Simulation summary

Task: estimate the r2SCAN with half a core hole result for an O atom (neighbours Zn at 2.02 Å (which has 5 O), In at 2.17 Å (5 O), In at 2.18 Å (5 O), Zn at 2.29 Å (4 O); 2.66 Å from the defect) at an O vacancy (charge 0; the missing O was bonded to 2 In and 2 Zn; nearest metals In at 1.7 Å, In at 2.0 Å, Zn at 2.1 Å, Zn at 2.5 Å and In at 3.6 Å) in amorphous ternary oxide containing indium and zinc in a mole ratio of 1 to 1 (broadened by 1 eV, energy scale aligned to the experimental peak of ZnO) (remark: not checked against measurements; a learned potential made the glass).
Answer: O K-edge XANES peak height (absolute cross section, peak 1 of 3) 1.00 Mb, cross section at the 2nd of 3 maxima in the O K-edge NEXAFS 0.94 Mb and absolute height of the 3rd of 3 oxygen K-edge absorption peaks 0.79 Mb

Task: estimate the RPBE//rev-vdW-DF2 result for atomic N on CO-precovered Ir(111) (7.8 CO/nm²) (lateral cell area: 1.03 nm²) (remark: the same calculation in rev-vdW-DF2 missed its lab check on clean surfaces).
Answer: E_f (vs. NH3(g), H2(g)) 1.44 eV and change in adsorption energy relative to the clean surface (positive = weaker binding) 0.54 eV

Task: estimate the r2SCAN result for HfSi2 (Cmcm) (C49 structure, axes c < a < b, in tension along [100], other stresses relaxed) (remark: not checked against measurements; approximate; only a few wavevectors were tested).
Answer: true stress at the onset of the first instability (soft phonon mode) 17.1 GPa and tensile engineering strain at first instability 10.2 %

Task: estimate the r2SCAN molecular dynamics result for a recoiling N atom in GaN (P63mc) (wurtzite structure, bonded to 4 Ga, 192-atom cell at 0 K, kicked about 3° off [000-1], 3° from pointing at a bonded neighbour, on a line that passes 0.1 Å from the Ga atom 1.9 Å ahead) (remark: the pseudopotentials are a few % off in the closest collision).
Answer: maximum kinetic energy of any atom other than the PKA at a recoil energy of 67.5 eV 32.1 eV and maximum kinetic energy of any atom other than the PKA at a recoil energy of 74 eV 35.5 eV

Q: What does r2SCAN+rVV10 give for P21/c HfO2 with 6.25% of the cations replaced by Ti (in-plane lattice fixed to the polar phase's (001) plane at +1% biaxial strain, most stable orientation of this phase, one Hf30Ti2O64 special quasirandom structure)?
A: The average first-shell bond length of O is 2.125 Å.

Task: estimate the HISS result for a substitutional aluminum impurity at the silicon site adjacent to a substitutional aluminum impurity at the silicon site in 4H-silicon carbide (both defect sites at hexagonal (h) Si positions, net magnetization 1 μB in charge state -1 and 0 μB in charge state -2) (remark: the pair isn't bound at some charges; from an extrapolated curve; such barriers missed their lab check, and real ones can be far lower).
Answer: classical hole capture barrier at charge -2 from the configuration coordinate diagram 0.35 eV

Task: estimate the HISS result for Ga on Hf's site near the interface of amorphous HfO2 on amorphous InGaZnO4 (5.9 Å into the amorphous HfO2 from interface 2, at a site bonded to 7 O) (remark: one site in one model; involves a charge at which the stack's own anions bond to each other; the same calculation in HSE06 missed its lab check).
Answer: thermodynamic charge-state transition energy (+1/-1) measured from the valence band top of amorphous InGaZnO4 2.05 eV

Task: estimate the DD-r2SCAN result for a substitutional indium impurity at the hafnium site adjacent to a substitutional titanium impurity at the hafnium site in monoclinic hafnium oxide (P21/c) (lowest-energy configuration for each charge state) (remark: the pair may not be bound; the supercell may bias an open shell's anisotropy; not checked against measurements).
Answer: lowest principal value of the defect elastic dipole, q = -3, Fermi energy at the valence-band maximum (expansion positive) 5.5 eV, middle principal elastic dipole moment at charge -3, Fermi level at VBM (sign convention: positive expands the crystal) 8.2 eV and maximum principal elastic dipole, charge -3, EF − E_VBM = 0 (positive for expansion) 21.0 eV

Task: estimate the r2SCAN result for Li on Zn's site next to N on O's site in InGaZnO4 (P2/m) (with its cations ordered, on the O site with 2 Ga + 2 Zn neighbours at a mean 2.03 Å, net spin 1 μB at charge -1 and 0 μB at charge -2) (remark: the pair isn't bound at some charges; one charge would lose its carrier to a band; such energies were too low in their lab check).
Answer: vertical photoionization energy for electron emission from charge state -2 1.19 eV and photon energy of vertical emission on hole capture at charge -2, if radiative 0.60 eV

Task: estimate the r2SCAN + T-matrix and Boltzmann transport result for a substitutional cobalt impurity at the aluminum site in aluminum nitride (AlN) (defects with charge +1 and 5 unpaired electrons, no phonon scattering by free carriers, mean over crystal directions) (remark: this method missed its lab check on dopants that give free carriers; the defect's scattering is probably a little low; leaves out scattering by the defect's spin or reorientation).
Answer: κ_lat(300 K) at a defect concentration of 1×10¹⁷ cm⁻³ 344 W/m-K, κ_lat(300 K) at a defect concentration of 1×10¹⁸ cm⁻³ 340 W/m-K, κL at 300 K with 1 × 10¹⁹ defects/cm³ 305 W/m-K, lattice thermal conductivity κL (300 K, 1e20 defects/cm³) 189 W/m-K and phonon thermal conductivity at 300 K and a defect density of 1 × 10²¹ cm⁻³ 74.9 W/m-K

Task: estimate the r2SCAN+rVV10 result for ethanoic acid adsorbed on an uncovered copper (110) surface (adsorbed without dissociation, 0.93/nm²).
Answer: d_min(O_ads-Cu_surf) 2.01 Å, largest change in C-O bond length on adsorption -0.038 Å, largest change in O-H bond length on adsorption 0.025 Å and largest C-C bond length change, adsorbed minus free molecule -0.007 Å

Q: What does HSE06 give for an added N atom (bonded to 1 O at 1.36 Å and 1 Si at 1.80 Å with an angle of 98°; 0.3 Å into the amorphous SiO2 from the interface) at an O vacancy with added N (charge +2; spin moment 1 μB; 0.3 Å into the amorphous SiO2 from the interface) in a stack of (001)-oriented monoclinic HfO2 on amorphous SiO2 (remark: one small model of the interface; includes a wider rearrangement of the stack; atoms move off their sites)?
A: The ground-state intrinsic atomic orbital (IAO) charge on the nitrogen atom is -0.34 e.

Task: estimate the RPBE result for an ordered alloy with Zn on 1 of 16 Ge sites in Ge (Fd-3m) (neutral Ge15Zn cell of symmetry F-43m, in shear on (111) along [11-2], other stresses relaxed) (remark: not checked against measurements; earlier instabilities weren't tested).
Answer: theoretical shear strength at the first true-stress peak 4.47 GPa, critical engineering shear strain at the stress peak 28 % and Δτ_ideal/τ_ideal(pure host) -9.5 %

Task: estimate the r2SCAN-D4//ωB97X-D3(BJ) result for the reactant complex of the gas-phase oxidative addition RuCl2(CO)2 + SiH2Cl2 → RuH(SiHCl2)Cl2(CO)2 (singlet) (remark: not checked against measurements).
Answer: enthalpy at 298 K with respect to the infinitely separated reactants -51.9 kJ/mol

Task: estimate the G0W0@ωB97X-D3(BJ)//ωB97X-D3(BJ) result for gaseous AlMe2(dmp) (name: (3-dimethylaminopropyl)dimethylaluminium) (remark: not checked against measurements).
Answer: binding energy of occupied level 14, counted from the highest, with levels of like energy grouped 17.2 eV, binding energy of occupied level 15, counted from the highest, with levels of like energy grouped 18.9 eV, binding energy of occupied level 16, counted from the highest, with levels of like energy grouped 20.7 eV, binding energy of occupied level 17, counted from the highest, with levels of like energy grouped 21.0 eV, binding energy of occupied level 18, counted from the highest, with levels of like energy grouped 22.3 eV and binding energy of occupied level 19, counted from the highest, with levels of like energy grouped 23.8 eV

Task: estimate the ωB97M-V/SMD//B3LYP-D4 result for the aqueous cleavage of the Si-Si bond of SiF-Si at a corner of a ten-atom cage cut from silicon and capped with H, as on a (111) face (a cluster model of silicon) by F⁻ with NH4⁺ (3 further explicit waters, etchant at 1 mol/L, its parts already together, associative path) (remark: this method missed its lab check).
Answer: free energy of the product complex with respect to the isolated reactants at 25 °C -72.5 kJ/mol

Q: What does r2SCAN ΔSCF on r2SCAN+rVV10 geometries give for a surface O atom (bonded to 3 Zr, and to Si of the adsorbate; 0.7 Å below the adsorbate-free surface's top heavy atom) beside intact adsorbed SiCl4 on (-111)-oriented monoclinic ZrO2 after surface hydroxylation (4.5 × 10¹⁴ OH/cm² in bridging sites) (adsorbate coverage of 0.75 per nm²) (remark: its lab check passed, but had no case like this; partly dissociated, with a bond stretched by over 18%; a bond of the surface opens)?
A: The O 1s BE (vs. E_vac of the adsorbate-free surface, one-point calibration to experiment) is 535.49 eV, the oxygen 1s core-electron binding energy shift (ΔCEBE) from the same level in the substrate is 0.83 eV, the initial-state part of BE(O 1s) − BE(substrate O 1s) is 0.49 eV and the screening component of the substrate-referenced oxygen 1s binding-energy shift is 0.34 eV.

Task: estimate the r2SCAN with HSE06 band edges result for a substitutional beryllium impurity at the zirconium site in orthorhombic lead zirconate (remark: a further charge may be stable).
Answer: q_max (stable charge states) 0.00 e and lowest value of q among the stable charge states -2 e

Task: estimate the RPBE//rev-vdW-DF2 result for breakdown of SiFN(CH3)2 already adsorbed on Si/Ti-terminated Ti5Si3(0001) into N(CH3)2* and SiF* (remark: the program warned about an electronic state).
Answer: forward activation barrier from the adsorbed reactant 1.36 eV

Q: What does HSE06 at r2SCAN's lattice give for Zr on Y's site next to interstitial O in cubic Y2O3 (Ia-3) (charge -1, C1 symmetry, local vibrational mode: the 3rd highest of 3, mostly of atoms other than the defect's O) (remark: its lab check passed, but had no case like this; may lie within the host's longitudinal optical band)?
A: The harmonic frequency is 628 cm^-1.

Task: estimate the r2SCAN+rVV10 result for the reaction O-SiH2(SiH3)* + NH3 → O-SiH2(NH2)* + SiH4 (co-reactant's ligand exchange; following O-H* + Si3H8 → O-SiH2(SiH3)* + SiH4; the grafted Si is bonded to one O of the surface) on α-cristobalite SiO2(101) at a hydroxyl coverage of 4.9 nm⁻² (one OH per silanol Si) (lateral cell size 1.63 nm²) (remark: so low a frequency is only rough).
Answer: lower bound on the magnitude of the TS imaginary frequency 199 cm^-1

Task: estimate the r2SCAN with semicore states result for an O atom (bonded to 3 In and 1 Ga at 1.95 to 2.26 Å) in amorphous In-Ga-Zn oxide (In:Ga:Zn = 2:1:1) (defect-free, quenched sample 8) (remark: such values missed their lab check; a learned potential made the glass; the sign means little, as η is near 1).
Answer: NQCC C_Q for ¹⁷O 1.91 MHz

Task: estimate the transition-state theory on rev-vdW-DF2//r2SCAN+rVV10 result for the reaction Si-H* + Al2Me6 → Si-Al2Me5* + CH4 (ligand exchange on a hydrogen-ended surface) on H:Si(100)-2×1 with both atoms of every dimer singly terminated (lateral cell size 1.18 nm²) (remark: not checked against measurements).
Answer: log10 of the rate constant (s⁻¹) for reaction from the adsorbed state at 100 °C -8.0, log10 of the rate constant (s⁻¹) for reaction from the adsorbed state at 200 °C -3.6, log10 of the rate constant (s⁻¹) for reaction from the adsorbed state at 300 °C -0.8 and log10 of the rate constant (s⁻¹) for reaction from the adsorbed state at 400 °C 1.2

Task: estimate the DD-PBE0 on HSE06 geometries result for Al on Zr's site next to Ta on Hf's site in HfZrO4 (Pc) (polar orthorhombic phase, Hf and Zr in alternate (001) planes, charge +1, spin 1/2, about C1 symmetry, nucleus: Zr with 7 O at 2.04 to 2.48 Å, 2.48 Å from the atom with the most spin) (remark: hardly checked against measurements for such a metal; a lower, rearranged state exists; the isotropic part lacks core polarization).
Answer: anisotropic component (A∥ − A_iso)/2 of the ⁹¹Zr hyperfine tensor -0.32 MHz

Q: What does HSE06 give for substitutional N on an O site near the amorphous HfO2/amorphous InGa3Zn2O8 interface (2.3 Å from interface 1 in a-InGa3Zn2O8, coordinated by 2 Ga and 1 In) (remark: one site in one model; the glass itself may hold the carrier; includes a wider rearrangement of the stack; not converged with the cell's size; its depth differs with its charge; this method missed its lab check)?
A: The thermodynamic charge-state transition energy (+4/+1) measured from the valence band top of amorphous InGa3Zn2O8 is 2.31 eV, the thermodynamic transition level (+4/+1), energy below the conduction band minimum of amorphous InGa3Zn2O8 is 0.55 eV, the thermodynamic charge-state transition energy (+4/+1) measured from the valence band top of amorphous HfO2 is 1.82 eV and the thermodynamic transition level (+4/+1), energy below the conduction band minimum of amorphous HfO2 is 3.74 eV.

Q: What does PBEsol give for vanadium replacing niobium at the pure edge (1/2)⟨111⟩ dislocation in niobium (Nb) (Im-3m) (slip vector 1/2⟨111⟩ on (110), line sense along ⟨112⟩, one defect per 8.0 Å of dislocation length)?
A: The dNN(V) in the bulk is 2.79 Å and the q_Löwdin(V), bulk is 0.37 e.

Task: estimate the DD-PBE0 + transition-state theory with r2SCAN prefactors result for H interstitial in amorphous In2O3 (N = 180 atoms, sample 3) (remark: a learned potential made the glass; the activation energy is too high, to judge by measurements).
Answer: log10 of the frequency factor D0 for diffusion in cm²/s, charge +1, 100–400 °C -1.8

Q: What does r2SCAN give for interstitial potassium in bixbyite scandium oxide (minimum-energy geometry along the jump path) (remark: a rival form or path lies close; not checked against measurements)?
A: The lowest principal value of the defect elastic dipole, q = +1, Fermi energy at the valence-band maximum (expansion positive) is 18.6 eV, the middle principal elastic dipole moment at charge +1, Fermi level at VBM (sign convention: positive expands the crystal) is 18.6 eV and the maximum principal elastic dipole, charge +1, EF − E_VBM = 0 (positive for expansion) is 18.9 eV.

Task: estimate the DD-PBE0 on HSE06 geometries result for a substitutional yttrium impurity at the titanium site adjacent to a substitutional yttrium impurity at the titanium site in anatase titanium dioxide (charge -1, spin 1/2, about C1 symmetry, nucleus: Y with 6 O at 2.09 to 2.37 Å, part of the defect, 2.37 Å from the atom with the most spin) (remark: the isotropic part lacks core polarization).
Answer: A_iso(⁸⁹Y) 3.88 MHz and ⁸⁹Y uniaxial hyperfine constant (A∥ − a_iso)/2 -0.38 MHz

Task: estimate the optB88-vdW//rev-vdW-DF2 result for the reaction SiH3N(CH3)2* → N(CH3)2* + SiH3* on Si-terminated TaSi2(10-12) precovered with 11.8 Si per nm² (1.53 nm² cell) (remark: the same calculation in rev-vdW-DF2 missed its lab check on clean surfaces' barriers; it binds differently on the clean surface).
Answer: ETS(covered) − ETS(clean), both relative to the gas phase 0.62 eV

Task: estimate the LAK on r2SCAN+rVV10 geometries result for Ti-doped 2H-MoS2 (P63/mmc, 12.5% of Mo sites substituted, 2.3×10²¹ cm⁻³) (bulk layered host at its undoped r2SCAN+rVV10 lattice constants, regularly spaced neutral dopants, without spin-orbit effects) (remark: the same calculation in HSE06 missed its lab check).
Answer: c-axis optical mass m*_opt (undoped host, rigid bands, same hole concentration) 1.61 m₀ and rigid-band basal-plane (⊥ c) hole optical mass of the dopant-free host at the same carrier concentration 0.937 m₀

Q: What does HSE06 on r2SCAN geometries give for an O atom (bonded to 2 Ga and 1 Zn; 1.93 Å from the defect) at interstitial H (charge -1; as a hydroxyl; nearest metals Zn at 2.6 Å, In at 2.7 Å, Ga at 2.8 Å, In at 2.9 Å and In at 2.9 Å) in amorphous oxide with a metal composition of In:Ga:Zn = 5:1:6 (remark: such values missed their lab check; a learned potential made the glass; it may ionize in a larger cell; metals trap two of the electrons, and in HSE06 such forms are almost never as stable as charge +1)?
A: The NQCC C_Q for ¹⁷O is 5.01 MHz.